Calculations on H_O (one H on an O site) in amorphous In-Ga-Zn oxide with In:Ga:Zn = 2:1:3 with HSE06 (remark: a learned potential made the glass; not checked against measurements; leaves out levels buried in the valence band; some of its traps are shallow in r2SCAN, and may ionise in a larger cell) yield a standard deviation across sites of the occupied Kohn–Sham defect state energy, in the -1 charge state of 0.35 eV. Calculations on interstitial H in amorphous In-Zn oxide (In:Zn = 5:1) with DD-PBE0 (remark: a learned potential made the glass; not checked against measurements; leaves out levels buried in the valence band; some of its traps are shallow in r2SCAN, and may ionise in a larger cell) yield a standard deviation over sites of the filled Kohn-Sham defect level (charge -1, as a hydroxyl beside two trapped electrons) of 0.30 eV. Calculations on O vacancy in a-Ga2O3 with r2SCAN (remark: a learned potential made the glass; probably too shallow; leaves out levels buried in the valence band) yield a standard deviation across sites of the occupied Kohn–Sham defect state energy, in the 0 charge state of 0.32 eV. With HSE06, we obtain for H interstitial in amorphous In-Ga-Zn-O (In:Ga:Zn = 3:1:2) (remark: a learned potential made the glass; not checked against measurements; leaves out levels buried in the valence band; some of its traps are shallow in r2SCAN, and may ionise in a larger cell) a standard deviation over sites of the filled Kohn-Sham defect level (charge -1, as a hydroxyl beside two trapped electrons) of 0.36 eV. Calculations on O-site vacancy in 1:5 In:Zn amorphous oxide (cation atomic ratio) with HSE06 (relaxed in HSE06) (remark: a learned potential made the glass; probably too shallow; leaves out levels buried in the valence band; some of its traps are shallow in r2SCAN, and may ionise in a larger cell) yield a standard deviation across sites of the occupied Kohn–Sham defect state energy, in the 0 charge state of 0.31 eV. Calculations on oxygen vacancy in amorphous indium–gallium–zinc oxide (In:Ga:Zn atomic ratio 4:1:1) with HISS (remark: a learned potential made the glass; leaves out levels buried in the valence band; some of its traps are shallow in r2SCAN, and may ionise in a larger cell) yield a standard deviation across sites of the occupied Kohn–Sham defect state energy, in the 0 charge state of 0.46 eV. Calculations on H interstitial defect in amorphous InGaZnO4 with HSE06 (remark: a learned potential made the glass; not checked against measurements; leaves out levels buried in the valence band; some of its traps are shallow in r2SCAN, and may ionise in a larger cell) yield a standard deviation over sites of the filled Kohn-Sham defect level (charge -1, as a hydroxyl beside two trapped electrons) of 0.49 eV. With HSE06 (relaxed in HSE06), we obtain for interstitial H in amorphous Ga-Zn oxide (Ga:Zn = 5:1) (remark: a learned potential made the glass; not checked against measurements; leaves out levels buried in the valence band; some of its traps are shallow in r2SCAN, and may ionise in a larger cell) a standard deviation over sites of the filled Kohn-Sham defect level (charge -1, as a hydroxyl beside two trapped electrons) of 0.47 eV. Calculations on H interstitial in amorphous In-Ga-Zn-O (In:Ga:Zn = 5:1:3) with HSE06 (relaxed in HSE06) (remark: a learned potential made the glass; not checked against measurements; leaves out levels buried in the valence band; some of its traps are shallow in r2SCAN, and may ionise in a larger cell) yield a standard deviation over sites of the filled Kohn-Sham defect level (charge -1, as a hydroxyl beside two trapped electrons) of 0.24 eV. With r2SCAN, we obtain for H_O (one H on an O site) in amorphous In-Ga-Zn oxide with In:Ga:Zn = 1:3:2 (remark: a learned potential made the glass; not checked against measurements; leaves out levels buried in the valence band; some of its traps are shallow in r2SCAN, and may ionise in a larger cell) a standard deviation across sites of the occupied Kohn–Sham defect state energy, in the -1 charge state of 0.39 eV. Calculations on interstitial H in amorphous Ga-Zn oxide (Ga:Zn = 1:2) with HISS (remark: a learned potential made the glass; not checked against measurements; leaves out levels buried in the valence band; some of its traps are shallow in r2SCAN, and may ionise in a larger cell) yield a standard deviation over sites of the filled Kohn-Sham defect level (charge -1, as a hydroxyl beside two trapped electrons) of 0.52 eV. With DD-PBE0, we obtain for H interstitial in amorphous In-Ga-Zn-O (In:Ga:Zn = 2:1:1) (remark: a learned potential made the glass; not checked against measurements; leaves out levels buried in the valence band; some of its traps are shallow in r2SCAN, and may ionise in a larger cell) a standard deviation over sites of the filled Kohn-Sham defect level (charge -1, as a hydroxyl beside two trapped electrons) of 0.46 eV.